At the EV93 level, a (100) slab of B2 Ba2 Cd1 O6 (thickness ≈ 8 Å, Sr substituted for the outermost Ba) shows a computed Eg^dir of 2.530 eV. According to HSE06, the (100) surface of LaCuAuGe2 (I-4m2) (10.7 Å film) has an average DOS within approximately ±0.2 eV of the Fermi level of 0.290 states/eV per atom. According to HSE06, Al1 Au4 Ga3 Zr4 (P-43m, #215) has a computed electronic band gap of 0.94 eV. According to r2SCAN, Sc replacing Ti in Al3 Ni2 Ru2 Ti1 (Cm, #8) (1-in-4 replacement) has a unit-cell parameter a of 5.795 Å, a lattice parameter b of 11.79 Å, a length of lattice vector c of 3.047 Å, a mean dopant–neighbour distance over the 14 closest atoms of 2.773 Å and a volume change per atom of 0.831 %. At the PBEsol+SOC level, Mn replacing Hf in cotunnite hafnia (1-in-8 replacement) shows a net spin magnetisation per cell of 2.999 Bohr magnetons, a largest single-site spin moment (m_max) of 2.790 Bohr magnetons and a magnitude of the largest atomic orbital magnetic moment of 0.020 Bohr magnetons. At the r2SCAN level, As replacing Se in a sheet of Bi2 S2 Se1 (1-in-7 replacement) shows a unit-cell parameter a of 4.078 Å, a thickness t measured between outermost atomic centres of 6.763 Å, a mean dopant–neighbour distance over the 6 closest atoms of 3.017 Å and a relative variation of the area per atom of 0.004 %. According to PBEsol, the (010) face of Au1 Sc1 Y2 (Imm2, #44) (12.7 Å thin film) has a workfunction of 3.48 eV. At the r2SCAN level, Hf1 O6 Ra1 Sn1 Sr1 (F-43m, #216) shows a computed widest band gap in the vicinity of the Fermi level of 4.623 eV and a computed highest occupied to lowest unoccupied eigenvalue gap of 4.623 eV. According to PBEsol, the (010) face of Cd2 Mg2 S1 Te3 (Cm, #8) (4.4 Å thin film) has a surface energy per unit area of 0.30 J/m2. At the SCAN+rVV10 level, the (11-20) face of S1 Se3 Zn4 (P3m1, #156) (9.8 Å thin film) (remark: doubtful: it includes the strain energy of another functional's geometry) shows a surface energy per unit area of 0.48 J/m2. At the PBEsol level, Ni3 Pt1 Sc4 (R-3m, #166) (remark: without LO-TO splitting) shows a highest-frequency Γ mode without LO–TO splitting of 267 1/cm. At the DD-PBE0 level, a neutral Se interstitial in CaMg5Se6 (C2/m) (36-atom cell) shows a computed widest band gap in the vicinity of the Fermi level of 3.264 eV and a computed highest occupied to lowest unoccupied eigenvalue gap of 3.264 eV.